Computed values

1. NaLi2PBr6 in No. 148: PET-OMat-S (machine-learned potential) wavenumber of the lowest-lying optical phonon at the Brillouin zone centre (negative if imaginary) 68.28 cm-1